Simulation summary

a-In–Ga–Zn–O with cation ratio In:Ga:Zn = 3:1:2, In atom (bonded to 6 O; 2.81 Å from the defect) at interstitial H (charge -1; as H on metal; nearest metals Zn at 1.7 Å, In at 1.9 Å, In at 2.2 Å, In at 2.8 Å and In at 3.2 Å) / r2SCAN (remark: not checked against measurements; a learned potential made the glass; usually not the lowest form at this charge; without the cell's charged background, about 0.2 eV higher per unit of positive charge; with the core hole its sign may differ) / In 1s binding energy shift without final-state effects, relative to the In average in the defect-free film: -0.14 eV / initial-state contribution to the In 1s binding energy shift, referenced to the same atom with no defect present: 0.00 eV
a-In–Ga–Zn–O with cation ratio In:Ga:Zn = 3:2:1, In atom (neighbours O at 2.08, 2.14, 2.22 and 2.33 Å; H at 1.76 Å; nearest metal Ga at 2.88 Å; 1.76 Å from the defect) at interstitial H (charge -1; as H on metal; nearest metals In at 1.8 Å, In at 2.2 Å, Ga at 3.0 Å, Zn at 3.6 Å and In at 3.7 Å) / r2SCAN (remark: not checked against measurements; a learned potential made the glass; usually not the lowest form at this charge; includes a lasting rearrangement of the glass; without the cell's charged background, about 0.2 eV higher per unit of positive charge; with the core hole its sign may differ) / In 1s binding energy shift without final-state effects, relative to the In average in the defect-free film: 0.49 eV / initial-state contribution to the In 1s binding energy shift, referenced to the same atom with no defect present: 0.24 eV
amorphous oxide of In and Ga in the atomic ratio 2:1, In atom (with a share of the trapped electrons; neighbours O at 2.09, 2.11 and 2.25 Å; nearest metal In at 2.89 Å; 1.64 Å from the defect) at an O vacancy (charge 0; the missing O was bonded to 3 In; nearest metals In at 1.6 Å, In at 1.9 Å, In at 2.3 Å, In at 3.3 Å and In at 3.5 Å) / r2SCAN (remark: not checked against measurements; a learned potential made the glass; with the core hole its sign may differ) / In 1s binding energy shift without final-state effects, relative to the In average in the defect-free film: 0.26 eV / initial-state contribution to the In 1s binding energy shift, referenced to the same atom with no defect present: 0.18 eV
a-In–Ga–Zn–O with cation ratio In:Ga:Zn = 5:1:3, In atom (bonded to 6 O; 3.49 Å from the defect) at an O vacancy holding one H (charge +1; as H on metal; the missing O was bonded to 1 In, 1 Ga and 1 Zn; nearest metals Ga at 1.7 Å, Zn at 1.8 Å, In at 2.3 Å, Zn at 3.4 Å and In at 3.5 Å) / r2SCAN (remark: not checked against measurements; a learned potential made the glass; without the cell's charged background, about 0.2 eV higher per unit of positive charge; with the core hole its sign may differ) / In 1s binding energy shift without final-state effects, relative to the In average in the defect-free film: -0.49 eV / initial-state contribution to the In 1s binding energy shift, referenced to the same atom with no defect present: -0.02 eV
amorphous In-Ga oxide (In:Ga = 1:2), In atom (bonded to 6 O; to 5 O without the defect; 3.96 Å from the defect) at interstitial H (charge -1; as H on metal; nearest metals Ga at 1.6 Å, Ga at 2.2 Å, Ga at 2.6 Å, In at 2.8 Å and Ga at 3.1 Å) / r2SCAN (remark: not checked against measurements; a learned potential made the glass; usually not the lowest form at this charge; without the cell's charged background, about 0.2 eV higher per unit of positive charge; with the core hole its sign may differ) / In 1s binding energy shift without final-state effects, relative to the In average in the defect-free film: -0.08 eV / initial-state contribution to the In 1s binding energy shift, referenced to the same atom with no defect present: -0.03 eV
amorphous oxide of In and Zn in the atomic ratio 1:2, In atom (bonded to 6 O; 3.95 Å from the defect) at an O vacancy with one H 2.4 Å away (charge -1; as H on metal; the missing O was bonded to 2 In and 2 Zn; the metals nearest to the vacant site are In at 1.8 Å, Zn at 2.2 Å, In at 2.4 Å, Zn at 2.4 Å and Zn at 3.5 Å) / r2SCAN (remark: not checked against measurements; a learned potential made the glass; it may ionize in a larger cell; metals trap two of the electrons, and in HSE06 such forms are almost never as stable as charge +1; without the cell's charged background, about 0.2 eV higher per unit of positive charge; with the core hole its sign may differ) / In 1s binding energy shift without final-state effects, relative to the In average in the defect-free film: -0.03 eV / initial-state contribution to the In 1s binding energy shift, referenced to the same atom with no defect present: 0.01 eV
a-In–Ga–Zn–O with cation ratio In:Ga:Zn = 2:1:2, In atom (bonded to 6 O; to 5 O without the defect; 2.67 Å from the defect) at interstitial H (charge +1; as a hydroxyl; nearest metals Zn at 2.4 Å, In at 2.7 Å, In at 2.7 Å, In at 2.8 Å and Zn at 2.9 Å) / r2SCAN (remark: not checked against measurements; a learned potential made the glass; without the cell's charged background, about 0.2 eV higher per unit of positive charge; with the core hole its sign may differ) / In 1s binding energy shift without final-state effects, relative to the In average in the defect-free film: 0.42 eV / initial-state contribution to the In 1s binding energy shift, referenced to the same atom with no defect present: -0.05 eV
amorphous In-Ga-Zn oxide (In:Ga:Zn = 10:1:1), In atom (bonded to 5 O; to 6 O without the defect; 2.45 Å from the defect) at an O vacancy holding one H (charge +1; as H on metal; the missing O was bonded to 4 In; nearest metals In at 2.1 Å, In at 2.1 Å, In at 2.5 Å, In at 2.9 Å and Zn at 3.7 Å) / r2SCAN (remark: not checked against measurements; a learned potential made the glass; without the cell's charged background, about 0.2 eV higher per unit of positive charge; with the core hole its sign may differ) / In 1s binding energy shift without final-state effects, relative to the In average in the defect-free film: 0.04 eV / initial-state contribution to the In 1s binding energy shift, referenced to the same atom with no defect present: 0.38 eV
amorphous In-Ga-Zn oxide (In:Ga:Zn = 3:1:1), In atom (bonded to 6 O; to 5 O without the defect; 3.44 Å from the defect) at interstitial H (charge -1; as a hydroxyl; nearest metals In at 2.6 Å, Zn at 2.8 Å, In at 2.8 Å, In at 2.9 Å and In at 3.0 Å) / r2SCAN (remark: not checked against measurements; a learned potential made the glass; it may ionize in a larger cell; metals trap two of the electrons, and in HSE06 such forms are almost never as stable as charge +1; includes a lasting rearrangement of the glass; without the cell's charged background, about 0.2 eV higher per unit of positive charge; with the core hole its sign may differ) / In 1s binding energy shift without final-state effects, relative to the In average in the defect-free film: -0.74 eV / initial-state contribution to the In 1s binding energy shift, referenced to the same atom with no defect present: -0.31 eV
amorphous oxide of In and Zn in the atomic ratio 5:1, In atom (bonded to 5 O; to 6 O without the defect; 2.63 Å from the defect) at an O vacancy (charge +2; the missing O was bonded to 4 In; nearest metals In at 2.1 Å, In at 2.4 Å, In at 2.6 Å, In at 3.1 Å and In at 3.1 Å) / r2SCAN (remark: not checked against measurements; a learned potential made the glass; without the cell's charged background, about 0.2 eV higher per unit of positive charge; with the core hole its sign may differ) / In 1s binding energy shift without final-state effects, relative to the In average in the defect-free film: 0.20 eV / initial-state contribution to the In 1s binding energy shift, referenced to the same atom with no defect present: 0.31 eV
amorphous InGaZnO4 (cooled at 3 K/ps), In atom (bonded to 6 O; 3.51 Å from the defect) at an O vacancy with one H 3.4 Å away (charge -1; as H on metal; the missing O was bonded to 2 Ga and 2 Zn; the metals nearest to the vacant site are Zn at 1.3 Å, Zn at 1.6 Å, Ga at 2.3 Å, In at 2.8 Å and Ga at 3.2 Å) / r2SCAN (remark: not checked against measurements; a learned potential made the glass; it may ionize in a larger cell; metals trap two of the electrons, and in HSE06 such forms are almost never as stable as charge +1; without the cell's charged background, about 0.2 eV higher per unit of positive charge; with the core hole its sign may differ) / In 1s binding energy shift without final-state effects, relative to the In average in the defect-free film: -0.72 eV / initial-state contribution to the In 1s binding energy shift, referenced to the same atom with no defect present: -0.33 eV
In$_2$O$_3$ in the amorphous state, In atom (bonded to 6 O; 2.74 Å from the defect) at interstitial H (charge -1; as H on metal; nearest metals In at 1.9 Å, In at 2.7 Å, In at 2.9 Å, In at 3.1 Å and In at 3.2 Å) / r2SCAN (remark: not checked against measurements; a learned potential made the glass; usually not the lowest form at this charge; without the cell's charged background, about 0.2 eV higher per unit of positive charge; with the core hole its sign may differ) / In 1s binding energy shift without final-state effects, relative to the In average in the defect-free film: 0.04 eV / initial-state contribution to the In 1s binding energy shift, referenced to the same atom with no defect present: 0.11 eV